Computed values

initially bare Rh(100), after adsorbing 27.9 F per nm², reaction 1/2 F2(g) → F(surface), 1.15 nm² cell; RPBE//r2SCAN+rVV10 (remark: r2SCAN+rVV10 missed its lab check; a rebuilt layer, which a real surface needn't reach; its electronic state is in doubt; r2SCAN+rVV10's magnetism here may be an artefact); average reaction energy from zero to this coverage -1.88 eV; mean differential reaction energy over the coverage step from 20.9 per nm² to this coverage -1.64 eV
amorphous In-Ga-Zn oxide (In:Ga:Zn = 1:3:6), O atom (neighbours Zn at 1.90 Å (which has 4 O), Zn at 1.97 Å (4 O), Zn at 2.00 Å (4 O), Zn at 2.09 Å (5 O); 3.06 Å from the defect) at an O vacancy with one H 4.0 Å away (charge -1; as H on metal; the missing O was bonded to 2 Ga and 2 Zn; the metals nearest to the vacant site are Ga at 1.3 Å, Zn at 1.8 Å, Zn at 2.0 Å, Zn at 3.1 Å and Ga at 3.6 Å); r2SCAN meta-GGA (remark: not checked against measurements; a learned potential made the glass; metals trap two of the electrons, and in HSE06 such forms are almost never as stable as charge +1; includes a lasting rearrangement of the glass; without the cell's charged background, about 0.2 eV higher per unit of positive charge; with the core hole its sign may differ); initial-state oxygen 1s core-electron binding energy minus its mean value in the film without defects -0.06 eV; initial-state chemical shift of the O 1s XPS binding energy from the same atom's defect-free value 0.80 eV
layered hexagonal (held flat) AlN with Be on 8.33% of the cation sites and Sn on 8.33% of the cation sites, stress-free, one quasi-random Al40Be4Sn4N48 cell; r2SCAN+rVV10; effective coordination number of nitrogen 4.3; average bond length of N 1.937 angstrom
gas-phase formation of ZrF₂I₂ and HF from ZrF₃I and HI by protonolysis; ωB97X-D3(BJ); length of the reacting Zr–F bond in the first reactant 1.89 angstrom; Mayer bond order in reactant 1 of the Zr–F bond involved in the reaction 0.95; Hirshfeld atomic charge on zirconium in reactant 1 0.88 e; r(H-I) for the reacting bond of reactant 2 1.61 angstrom; H–I Mayer bond order in the second reactant (reacting bond) 0.99
reaction Mo((CH3)3CNH2)((CH3)3CN)(NH)* → Mo((CH3)3CN)(NH)* + (CH3)3CNH2* on Mo/N-terminated β-Mo2N(001); harmonic transition-state theory on RPBE//rev-vdW-DF2 (remark: the program warned about an electronic state); log10 of the backward rate constant in site⁻¹ s⁻¹ at 300 °C and unit coverages 5.7
rutile tin dioxide [P4₂/mnm], Pd_{Sn}, M_tot = 0 μ_B at q = 0, M_tot = 1 μ_B at q = -1; r2SCAN meta-GGA (remark: one charge would lose its carrier to a band; such values missed their lab check); reorganisation energy λ for q = 0, starting at the q = -1 equilibrium geometry 0.94 eV; S (q = 0, from the q = -1 geometry) 16; effective phonon frequency ħΩ for charge state 0 in the 0/-1 configuration coordinate diagram 52 meV; effective phonon frequency ħΩ for charge state -1 in the 0/-1 configuration coordinate diagram 46 meV; free-to-bound emission linewidth at 0 K (hole capture in charge state -1) 0.53 eV
the aqueous cleavage of the Ge-O bond of GeH2(GeH3)-OH (a cluster model of germanium) by HF with H3O⁺, 3 further explicit waters, etchant at 1 mol/L, its parts already together, associative path; LC-ωPBE-D3(BJ)/SMD//B3LYP-D4 (remark: this method missed its lab check; rough, as its top isn't a saddle); free energy of activation ΔG_act (25 °C, max. rise from reactants or any prior minimum) 14.3 kJ/mol; log10 of the Eyring rate constant per bond (s⁻¹) at 25 °C and 1 M preassociated etchant 10.3
Si(100)-(2×1), with one F on each dimer atom, Al atom (bonded to 3 C, and to F of the surface) of intact adsorbed AlMe3, coverage 0.85 per nm²; HSE06 ΔSCF on r2SCAN+rVV10 geometries (remark: its lab check passed, but had no case like this; its calibration, in a metal, may not carry over; at best metastable, as a reacted form is lower); Al 2p3/2 BE (vs. E_vac of the adsorbate-free surface, one-point calibration to experiment) 78.04 eV
a single Mg adatom on Os(0001); RPBE (remark: the same calculation in r2SCAN+rVV10 missed its lab check on metal adatoms); adatom adsorption energy, E_ads = E(slab+atom) − E(slab) − E(atom) -2.120 eV
a-InGaZnO (In:Ga:Zn = 1:1:4), H atom (neighbours Zn at 1.73 Å (which has 3 O), In at 1.94 Å (5 O); nearest O at 2.70 and 2.75 Å) at an O vacancy holding one H (charge 0; as H on metal; the missing O was bonded to 1 In and 2 Zn; nearest metals Zn at 1.6 Å, In at 2.1 Å, In at 2.5 Å, Ga at 3.0 Å and Zn at 3.0 Å); HSE06 on r2SCAN geometries (remark: a learned potential made the glass; this form is never the stable one in HSE06); l = 0 component of the spin population in the atom's PAW augmentation sphere 0.027 electrons
O_i in a-In-Ga-Zn-O (In:Ga:Zn = 2:1:1), site hosting a peroxo group at defect charge 0, one O bound to two In (2.25, 2.34 Å) and the other to three In (2.23, 2.29, 2.30 Å); HSE06 (relaxed in HSE06) (remark: a learned potential made the glass; not checked against measurements, and a related check on crystals missed; the RPA puts such levels lower in energy; one site in one model; includes a lasting rearrangement of the glass); (0/2−) level's depth below the conduction band minimum 0.83 eV
zinc-blende GaAs [F-43m], interstitial Ta, charge +2, spin 3/2, about Td symmetry, nucleus: Ga with 4 As at 2.37 to 2.54 Å and 1 Ta at 2.68 Å, 2.68 Å from the atom with the most spin, mean of 4 alike; PBEsol on HSE06 geometries; Voronoi spin population of the atom 0.066 electrons
hexagonal gallium nitride, Mn_{Ga}-P_{N} complex, charge 0, spin 2, about C3v symmetry, nucleus: Ga with 4 N at 1.94 to 2.01 Å, 4.65 Å from the atom with the most spin; PBEsol on HSE06 geometries (remark: the isotropic part lacks core polarization); ⁶⁹Ga isotropic hyperfine coupling 2.76 MHz; Ga-69 dipolar hyperfine constant A_dip (A∥ = A_iso + 2A_dip) 0.20 MHz
ferroelectric orthorhombic hafnia, Ti_{Hf}-Zr_{Hf} complex, charge -1, spin 1/2, about C1 symmetry, nucleus: O with 1 Ti at 2.03 Å, 1 Hf at 2.11 Å and 1 Zr at 2.11 Å, 2.03 Å from the atom with the most spin; r2SCAN on HSE06 geometries (remark: the electron may be partly the host's own); oxygen-17 quadrupole coupling constant (QCC) 1.74 MHz; Voronoi spin population of the atom 0.009 electrons
GaAlAs₂ (P-4m2) at a substitutional Cd doping level of 1.4×10²¹/cm³ (12.5% of Ga positions), ordered alloy, periodic dopants in charge state q = 0, undoped lattice parameters from r2SCAN, w/o SOC; r2SCAN meta-GGA (remark: the same calculation in HSE06 missed its lab check); theoretical hole-induced band gap change in the pristine host (jellium model, equal carrier density) 0.026 eV; blue shift of the absorption edge of the undoped host at the same hole concentration in jellium 0.409 eV; optical effective mass for the same hole doping modelled by a uniform neutralising background instead of dopants 0.514 mₑ; bare plasma frequency ωp of the pristine host at equal hole density in a uniform neutralising background 1.92 eV
bare amorphous Al2O3, Ga atom (in C2H6Ga; bonded to 2 C, and to 2 O of the surface) of reacted GaMe3 (split into C2H6Ga (on O) and CH3 (on Al)), coverage 0.90 per nm²; PBEsol ΔSCF on r2SCAN+rVV10 geometries (remark: not checked against measurements; one small patch, and a learned potential made the glass; other products may be lower); XPS shift ΔEB of Ga 2p3/2 relative to Ga with 3 C neighbours in trimethylgallium vapour -0.34 eV
cubic yttria [Ia3̄], F_{O}, M_tot = 0 μ_B at q = +1, M_tot = 1 μ_B at q = 0; DD-r2SCAN (remark: the host also self-traps holes; such values missed their lab check); free-to-bound emission linewidth at 0 K (hole capture in charge state 0) 0.57 eV
VSi₂ (vanadium disilicide) [P6₂22], Cᵢ, CH₄ and H₂ partial pressures of 1 bar each, compound formation neglected; RPBE on rescaled r2SCAN geometries (remark: not checked against measurements); log10 of the carbon solubility (atoms per host atom) at 100 °C -46.4; log10 of the carbon solubility (atoms per host atom) at 400 °C -23.6; log10 of the carbon solubility (atoms per host atom) at 800 °C -12.8
diamond-cubic germanium, C_{Ge}-Ga_{Ge} complex, at the measured lattice, charge -1, C3v symmetry, local vibrational mode: the 2nd highest of 2; HSE06 hybrid DFT; harmonic wavenumber for a supercell of 64 lattice sites with single-k-point sampling 543 1/cm
Si2CN4 [Aea2], Ce on C's site; HSE06 hybrid DFT (remark: this charge state isn't settled); shortest Ce–N bond length, q = +4 2.49 angstrom; displacement of Ce from the lattice site in charge state +4 2.29 angstrom; shortest Ce–N bond length, q = +3 2.43 angstrom; displacement of Ce from the lattice site in charge state +3 2.25 angstrom; shortest Ce–N bond length, q = +1 1.88 angstrom; displacement of Ce from the lattice site in charge state +1 1.72 angstrom
gas-phase protolysis TaH3Cp2 + CH3OH → TaH2(CH3O)Cp2 + H2; ωB97X-D3(BJ); new Ta–O bond length in the first product 2.02 angstrom; Mayer bond order (MBO) of the newly formed Ta–O bond in the first product 0.90; Ta Hirshfeld charge (first product) 0.41 e; internuclear distance R(H–H) of the bond created in the second product 0.76 angstrom; Mayer bond order of the new H-H bond in the second product 1.00
ZrN [Fm-3m], free-standing 2.98 nm thick (100) film, 13 atomic layers, 300 K, current along [011]; RPBE on rescaled r2SCAN geometries (remark: not checked against measurements); ballistic conductance per unit width G/W 39.2 G₀/nm; G_ballistic/A 1.01 ×10¹⁵ S/m²; bulk-normalized ballistic conductance per area 0.911; electrical conductivity normalized to the bulk value for the same constant relaxation time 0.838
F-43m ZnTe host with copper incorporated at 3.12% of the zinc lattice positions (5.6×10²⁰ cm⁻³), periodic dopants (q = 0), undoped r2SCAN+rVV10 cell; r2SCAN meta-GGA (remark: not checked against measurements); mean linear strain ε_lin if the fixed-cell constraint were released -0.165 %; linear lattice strain per unit dopant concentration -2.97 Å3; theoretical ΔEg from dopant-induced strain only 0.025 eV
gas-phase formation of Sn(NH₂)₂ and HCl from Sn(NH₂)Cl and NH₃ by protonolysis; PBE0-D3(BJ)//ωB97X-D3(BJ); ΔH_rxn at 298 K 104.5 kJ/mol